DFT results

According to GGA-PBE, the (11-20) surface of VWN2 (P-6m2) (5.7 Å film) has a work function of 4.5 eV.